formula; symmetry; functional; result
La2MnAuC; P4/mmm, No. 123; r²SCAN; "mean Bader basin volume (La) 22.4 Å³; mean Bader basin volume (Mn) 17.7 Å³; mean Bader basin volume (Au) 33.8 Å³; mean Bader basin volume (C) 15.5 Å³"
Ca2NiPtSn4; Amm2, No. 38; r²SCAN; "mean Bader basin volume (Ca) 14.4 Å³; mean Bader basin volume (Ni) 17.6 Å³; mean Bader basin volume (Pt) 26.5 Å³; mean Bader basin volume (Sn) 26.7 Å³"
In2SnTe4; I-4, No. 82; r2SCAN+rVV10; "mean Bader basin volume (In) 23.4 Å³; mean Bader basin volume (Sn) 28.8 Å³; mean Bader basin volume (Te) 42.9 Å³"
AlRuF6; R-3, No. 148; r²SCAN; "mean Bader basin volume (Al) 3.0 Å³; mean Bader basin volume (Ru) 12.0 Å³; mean Bader basin volume (F) 12.7 Å³"
LaMg9Al2; I41/amd, No. 141; r²SCAN; "mean Bader basin volume (La) 30.7 Å³; mean Bader basin volume (Mg) 12.4 Å³; mean Bader basin volume (Al) 58.0 Å³"
Sc4GeP2; Cmcm, No. 63; r²SCAN; "mean Bader basin volume (Sc) 12.6 Å³; mean Bader basin volume (Ge) 34.8 Å³; mean Bader basin volume (P) 28.9 Å³"
SrSbS3; C2/m, No. 12; r2SCAN+rVV10; "mean Bader basin volume (Sr) 21.0 Å³; mean Bader basin volume (Sb) 21.6 Å³; mean Bader basin volume (S) 30.5 Å³"
YMnAlS4; Imma; r²SCAN; "mean Bader basin volume (Y) 13.9 Å³; mean Bader basin volume (Mn) 11.8 Å³; mean Bader basin volume (Al) 5.7 Å³; mean Bader basin volume (S) 29.6 Å³"
calcium ferrite-type MgAl2O4; Pnma, No. 62; r²SCAN; "mean Bader basin volume (Mg) 4.7 Å³; mean Bader basin volume (Al) 3.1 Å³; mean Bader basin volume (O) 12.2 Å³"
Sr2Ca13; P-1, No. 2; r²SCAN; "mean Bader basin volume (Sr) 34.0 Å³; mean Bader basin volume (Ca) 46.4 Å³"
Y4SiCSb; Cmcm; r²SCAN; "mean Bader basin volume (Y) 16.9 Å³; mean Bader basin volume (Si) 42.3 Å³; mean Bader basin volume (C) 17.6 Å³; mean Bader basin volume (Sb) 44.9 Å³"
Sr2Zn3(PO4)2(TeO3)2; P21/c; r²SCAN; "mean Bader basin volume (Sr) 17.0 Å³; mean Bader basin volume (Zn) 10.0 Å³; mean Bader basin volume (P) 2.8 Å³; mean Bader basin volume (Te) 17.4 Å³; mean Bader basin volume (O) 15.0 Å³"
Mn6GaGe; P-6m2; r²SCAN; "mean Bader basin volume (Mn) 12.8 Å³; mean Bader basin volume (Ga) 15.9 Å³; mean Bader basin volume (Ge) 17.8 Å³"
Gd6RuSi2S14; P3, No. 143; r²SCAN; "mean Bader basin volume (Gd) 16.5 Å³; mean Bader basin volume (Ru) 14.9 Å³; mean Bader basin volume (Si) 5.3 Å³; mean Bader basin volume (S) 25.6 Å³"
Cs3LuAs2S8; P-1; r2SCAN+rVV10; "mean Bader basin volume (Cs) 38.5 Å³; mean Bader basin volume (Lu) 14.4 Å³; mean Bader basin volume (As) 13.9 Å³; mean Bader basin volume (S) 32.8 Å³"
NiH6I2; C2/m, No. 12; r2SCAN+rVV10; "mean Bader basin volume (Ni) 14.5 Å³; mean Bader basin volume (H) 9.7 Å³; mean Bader basin volume (I) 44.2 Å³"
Cu3Fe4(PO4)6; P-1, No. 2; r2SCAN+U; "mean Bader basin volume (Cu) 10.0 Å³; mean Bader basin volume (Fe) 7.6 Å³; mean Bader basin volume (P) 2.8 Å³; mean Bader basin volume (O) 13.6 Å³"
Ba2Sr3As4; P21/c, No. 14; r2SCAN+rVV10; "mean Bader basin volume (Ba) 28.8 Å³; mean Bader basin volume (Sr) 20.7 Å³; mean Bader basin volume (As) 40.4 Å³"
NbPdTe5; Pnma, No. 62; r2SCAN+rVV10; "mean Bader basin volume (Pd) 18.3 Å³; mean Bader basin volume (Nb) 14.7 Å³; mean Bader basin volume (Te) 32.0 Å³"
C16H22Br6F2N2Sn; P-1, No. 2; r2SCAN+rVV10; "mean Bader basin volume (N) 10.0 Å³; mean Bader basin volume (H) 5.8 Å³; mean Bader basin volume (Sn) 14.5 Å³; mean Bader basin volume (C) 10.0 Å³; mean Bader basin volume (Br) 38.4 Å³; mean Bader basin volume (F) 16.3 Å³"
Rb3Ca2US6; C2/m, No. 12; r2SCAN+rVV10; "mean Bader basin volume (Rb) 27.5 Å³; mean Bader basin volume (Ca) 13.6 Å³; mean Bader basin volume (U) 18.5 Å³; mean Bader basin volume (S) 33.5 Å³"
C21H15BrN2S; P-1; r2SCAN+rVV10; "mean Bader basin volume (C) 10.7 Å³; mean Bader basin volume (H) 6.4 Å³; mean Bader basin volume (N) 14.2 Å³; mean Bader basin volume (S) 27.8 Å³; mean Bader basin volume (Br) 34.7 Å³"
RbHoSe2; R-3m, No. 166; r2SCAN+rVV10; "mean Bader basin volume (Rb) 27.9 Å³; mean Bader basin volume (Ho) 16.2 Å³; mean Bader basin volume (Se) 37.3 Å³"
KCdPO4; Cmcm; r²SCAN; "mean Bader basin volume (K) 16.4 Å³; mean Bader basin volume (Cd) 15.6 Å³; mean Bader basin volume (P) 2.8 Å³; mean Bader basin volume (O) 14.7 Å³"
Sr2Pt3AlGe4; P-4m2, No. 115; r²SCAN; "mean Bader basin volume (Sr) 17.7 Å³; mean Bader basin volume (Pt) 25.1 Å³; mean Bader basin volume (Al) 10.1 Å³; mean Bader basin volume (Ge) 19.3 Å³"
Ba7EuIr2O12; R32, No. 155; r²SCAN; "mean Bader basin volume (Ba) 23.5 Å³; mean Bader basin volume (Eu) 16.9 Å³; mean Bader basin volume (Ir) 12.6 Å³; mean Bader basin volume (O) 13.9 Å³"
CoNi14Cu; Amm2; r²SCAN; "mean Bader basin volume (Co) 10.4 Å³; mean Bader basin volume (Ni) 10.6 Å³; mean Bader basin volume (Cu) 10.5 Å³"
Ag4Cu2F9; C2/c; r2SCAN+U; "mean Bader basin volume (Ag) 18.0 Å³; mean Bader basin volume (Cu) 9.3 Å³; mean Bader basin volume (F) 13.4 Å³"
Ti5Co2; C2/c, No. 15; r²SCAN; "mean Bader basin volume (Ti) 12.5 Å³; mean Bader basin volume (Co) 22.0 Å³"
ScNi4Bi; F-43m, No. 216; r²SCAN; "mean Bader basin volume (Sc) 10.4 Å³; mean Bader basin volume (Ni) 13.1 Å³; mean Bader basin volume (Bi) 21.3 Å³"
La3CoGaS7; P63, No. 173; r²SCAN; "mean Bader basin volume (La) 20.7 Å³; mean Bader basin volume (Co) 10.9 Å³; mean Bader basin volume (Ga) 11.8 Å³; mean Bader basin volume (S) 27.0 Å³"
Li2UPuF8; I-4; r2SCAN+U; "mean Bader basin volume (Li) 3.1 Å³; mean Bader basin volume (U) 18.5 Å³; mean Bader basin volume (Pu) 17.3 Å³; mean Bader basin volume (F) 14.9 Å³"